With DD-PBE0 on HSE06 geometries, we obtain for Cu on the In site (Cu(In)) in bixbyite In2O3 (space group Ia-3) (charge +1, spin 3/2, on the In site with 6 O at a mean 2.18 Å, about C1 symmetry, nucleus: O with 1 Cu at 2.02 Å and 2 In at 2.26 to 2.37 Å, 2.02 Å from the atom with the most spin) (remark: the ground state is unsure) a Fermi contact hyperfine coupling a_iso of ¹⁷O of -27.1 MHz, a ¹⁷O dipolar hyperfine coupling T (A∥ = a_iso + 2T) of -35.3 MHz, a ¹⁷O quadrupolar coupling constant C_Q of -12.3 MHz and a net spin within the atom's Voronoi cell of 0.857 electrons.
Calculations on dissociative electron ionisation of an isolated CF3SF5 molecule into SF5⁺, neutral CF3 and 2 outgoing electrons (parent molecule: trifluoromethylsulfur pentafluoride) with ωB97M-V//ωB97X-D3(BJ) (remark: not checked against measurements) yield an E_th (thermochemical, 0 K) of 12.42 eV.
Calculations on an isolated pair of neutral Fe and Te atoms (lowest electronic state found, relative to the separate atoms) with scalar-relativistic CCSD(T) (remark: not checked against measurements) yield an interatomic potential at 1.5 Å of 17.33 eV, an interatomic potential at 1.6 Å of 10.14 eV, an interatomic potential at 1.8 Å of 2.324 eV, an interatomic potential at 2 Å of -0.853 eV and an interatomic potential at 2.2 Å of -1.854 eV.
With r²SCAN on r²SCAN+rVV10 geometries, we obtain for the reaction Al-O + HF → Al-F + H-O of one molecule with one Al-O bond in non-crystalline Al2SiO5 (at one 1.72 Å bond picked for a low transition state, with the attacked Al bonded to 4 O, and the leaving O to 1 Si and 1 Al at an angle of 121° to the bond) (remark: barely checked against measurements; a learned potential made the glass; probably about 0.2 eV too low, to judge by coupled cluster on molecules; the search is unsure in glasses with a metal; the attacked bond doesn't fully break) a ΔE‡ (relative to the separated gas molecule and glass) of -0.42 eV.
Calculations on an ordered monolayer of the alkyne C20H38 (R-C≡CH → RCC* + ½ H2, R = octadecyl) on bare (110)-oriented molybdenum surface (4.77 molecules per nm², 1 per cell) with rev-vdW-DF2 (remark: this kind of calculation missed its lab check; such changes were mostly too negative) yield a work-function modification Δϕ due to the coating of -0.86 eV.
With r2SCAN meta-GGA, we obtain for Si on Ga's site next to a vacancy of Zn in InGaZnO4 (space group P2/m) (Ga and Zn ordered in rows, charge -1) (remark: such values missed their lab check, which had only other elements) a Ga 2p initial-state CLS (binding-energy scale, perfect-crystal reference) of one atom at a distance of 2.8 Å from the defect centre of -0.21 eV, an initial-state Zn 2p core-level binding-energy shift relative to the perfect crystal (single atom 2.8 Å from the defect center, lower value of the 2 inequivalent sites at that distance) of -0.52 eV, a Zn 2p BE shift vs. defect-free bulk in the initial-state approximation (single atom 2.8 Å from the defect centre, higher-valued of 2 environments at this distance) of -0.22 eV, a Ga 2p initial-state CLS (binding-energy scale, perfect-crystal reference) of one atom at a distance of 3.6 Å from the defect centre of -0.66 eV, a Ga 2p initial-state CLS (binding-energy scale, perfect-crystal reference) of one atom at a distance of 4.3 Å from the defect centre of -0.71 eV and a Zn 2p initial-state CLS (binding-energy scale, perfect-crystal reference) of one atom at a distance of 4.3 Å from the defect centre of -0.02 eV.
Calculations on As on N's site in Si2CN4 (space group Aea2) (on the 8b site with 1 C neighbours at a mean 1.21 Å) with HSE06 hybrid DFT (remark: this charge state isn't settled) yield a r_min(As–C), charge state q = -2 of 1.91 Å and a Δr(As) from the lattice site, q = -2 of 0.59 Å.
Calculations on a Si atom (bonded to 2 H and 2 I) of intact adsorbed SiH2I2 on clean (110) surface of RuAl (coverage 1.00 per nm²) with r²SCAN on r²SCAN+rVV10 geometries (remark: at best metastable, as a reacted form is lower) yield a ground-state partial charge on Si from Bader analysis of 2.17 e, a QTAIM charge of Si in the presence of the core hole, including the hole's charge of 0.79 e and a number of electrons gained by the adsorbate on core-hole formation from Bader analysis, which overestimates the charge transfer of 0.95.
Calculations on a free-standing (011) film of 8 cation layers cut from polar orthorhombic (Pca21) Hf0.5Zr0.5O2 (polar axis c, Hf and Zr in alternate planes, 1×2 cell, with 1 × (F⁻ added on the positive face and O replaced by F on the negative face) per 75 Å² cell) with r²SCAN+rVV10 (remark: not checked against measurements) yield a percent change in the distance between cation planes 7 and 8 with respect to the bulk (counting from the positively polarized surface) of -13.3 %.
With r²SCAN+rVV10, we obtain for SbBr3 adsorbed on α-cristobalite SiO2(101) with 4.9 single silanols per nm² (coverage 0.61 per nm², intact) a net atoms-in-molecules (Bader) charge on the adsorbate of 0.02 e and a shift in the local vacuum level above the surface upon adsorption of 0.29 eV.
With GGA-PBEsol, we obtain for the band of the symmetric C-H stretch of CH3 bonded to N (mixed with the C-H stretch of CH2 bonded to C and N; one mode per cell) at the reacting site after the step N-H* + Hf(NEtMe)4 → N-Hf(NEtMe)3* + HNEtMe on β-Si3N4(0001) with NH2 and NH coverages of 6.0 and 6.0 nm⁻² (1.5 nm² cell) (remark: not checked against measurements; the product may have lower forms) an I_IR per cell (E ⊥ surface) of 83 km/mol.
Calculations on an O atom (bonded to 1 In, 1 Ga and 1 Zn; 3.24 Å from the defect) at an O vacancy holding two H (charge +2; as one H on metal and a hydroxyl; the missing O was bonded to 2 Ga and 1 Zn; nearest metals Ga at 1.8 Å, Zn at 1.9 Å, Ga at 2.0 Å, Ga at 3.2 Å and Ga at 3.4 Å) in amorphous InGaZnO_x (In/Ga/Zn molar ratio 1/1/4) with r2SCAN meta-GGA (remark: such values missed their lab check; a learned potential made the glass) yield a ¹⁷O QCC (C_Q) of 5.38 MHz and an asymmetry parameter of the nuclear quadrupole interaction of 0.15.
Calculations on the gas-phase dissociation InH(OMe) → InH + OCH3 with PBE0-D3(BJ)//ωB97X-D3(BJ) (remark: not checked against measurements) yield an energy required to break the bond at T = 0 K of 1.73 eV.
Calculations on the gas-phase reaction NbI5 + CH3OH → Nb(CH3O)I4 + HI with PW6B95-D3(BJ)//ωB97X-D3(BJ) (remark: the same calculation in ωB97M-V missed its lab check on transition metals' reaction enthalpies) yield an enthalpy change from reactants to products at 298 K of -36.6 kJ/mol.
Calculations on Cu(hfac)2 adsorbed on Al-terminated θ-CuAl2(001) precovered with 3.8 CH3 per nm² (1.83 nm² cell, hfac: hexafluoroacetylacetonate) with RPBE//rev-vdW-DF2 (remark: the same calculation in rev-vdW-DF2 missed its lab check on clean surfaces; the surface itself rearranges; it may split as it lands; the search may have missed a lower arrangement of the layer) yield a surface binding energy of the adsorbate, E_b (negative if bound) of -1.61 eV.
With scalar-relativistic r²SCAN, we obtain for an isolated pair of neutral Al and Hf atoms (lowest electronic state found, the interaction energy over the bare nuclei's repulsion) (remark: not checked against measurements; lacks spin-orbit coupling, which matters here) a Coulomb screening function at an internuclear distance of 1.5 Å of 0.00153, a Coulomb screening function at an internuclear distance of 1.6 Å of 0.00107, a Coulomb screening function at an internuclear distance of 1.8 Å of 0.000464, a Coulomb screening function at an internuclear distance of 2 Å of 0.000121, a Coulomb screening function at an internuclear distance of 2.2 Å of -0.000125 and a Coulomb screening function at an internuclear distance of 2.4 Å of -0.000289.
Calculations on the reaction Ti(hfac)3* + F* + Hhfac(g) → Ti(hfac)4* + HF(g) at a top Ti atom (originally bonded to 4 O and 2 F) on fluorinated anatase TiO2(101), with 10.3 F per nm² (1.16 nm² cell) with ωB97M-V//r²SCAN+rVV10 (remark: not checked against measurements; a state may be metastable; crowded by its periodic images) yield a reaction energy of the ligand uptake step of 0.48 eV.
Calculations on CHCHCHC* → CCHCHC* + H* on Rh(211) with optB88-vdW//rev-vdW-DF2 (remark: not checked against measurements) yield a ΔE_r (each adsorbed species calculated separately) of 0.01 eV.
With CCSD(T)//PBE0-D3(BJ), we obtain for the gas-phase reaction AlCl2(OSiMe3) → AlCl2 + OSiMe3 (remark: not checked against measurements) a BDE at 298 K of 563.2 kJ/mol.
With PBE0-D3(BJ)/SMD//B3LYP-D4, we obtain for the aqueous oxidation of the Si-Sn bond of Si(OH)3-SnH3 (a cluster model of SiGeSn) by H2O2 (3 further explicit waters, etchant at 1 mol/L, multistep oxidation) (remark: this method missed its lab check) a Gibbs free energy barrier at 25 °C (largest rise from the reactants or any preceding minimum) of 62.9 kJ/mol and a log10 of the Eyring rate constant per bond (s⁻¹) at 25 °C and 1 M etchant of 1.8.
Calculations on HF-exposed hydroxylated m-ZrO2(-111) (starting surface 4.5 bridging OH/nm², HF uptake 6.0 per nm²) (1.33 nm² cell) with r²SCAN+rVV10 (remark: a rebuilt layer, which a real surface needn't reach) yield a vacuum potential energy step change from the unmodified surface, relative to the deep-slab potential of 0.25 eV.
Calculations on the etch step SOCl2(g) → Cl (on 1 Hf) + SOCl (on 1 Hf and 1 O) (SOCl2 breaking its S-Cl bond) on clean a-HfO2 (1.19 nm² cell) with HSE06-D3(BJ)//r²SCAN+rVV10 (remark: not checked against measurements; one patch of a glass that a learned potential made) yield an activation barrier relative to the adsorbed state of 0.39 eV, a transition-state energy relative to the separated reactants of -1.08 eV and a reverse reaction barrier of 1.96 eV.
Calculations on interstitial C in diamond-cubic Ge (space group Fd-3m) (net spin 0 μB at charge 0 and 1 μB at charge -1) with HISS (remark: the spin is unsure) yield a configuration coordinate displacement ΔQ for the 0/-1 transition of 8.98 amu^½ Å and a ΔR_max between charge states 0 and -1 of 0.70 Å.
Calculations on an isolated system of one neutral magnesium atom and one neutral iridium atom (lowest electronic state found, relative to the separate atoms) with scalar-relativistic CCSD(T) (remark: not checked against measurements; lacks spin-orbit coupling, which matters here) yield an interatomic potential at 0.9 Å of 171.2 eV, an interatomic potential at 1 Å of 108.1 eV, an interatomic potential at 1.1 Å of 68.59 eV, an interatomic potential at 1.2 Å of 43.97 eV, an interatomic potential at 1.3 Å of 28.54 eV and an interatomic potential at 1.4 Å of 18.47 eV.